Calculated properties

a mean-field microkinetic model on rev-vdW-DF2 (worse than guessing on published processes) predicts that [RuCl2(CO)3]2 + B2H6 thermal ALD of Ru on an Ru(0001) substrate (doses: 10 Pa for 2 s then 100 Pa for 10 s, with 5 s purges) (remark: this model missed its lab check; the model has no sink for the precursor's carbon, so any that stays limits growth; self-limited growth, with solid B2O3 favoured) has a net growth per cycle of ruthenium at a deposition temperature of 100 °C of 9.7 atoms/nm².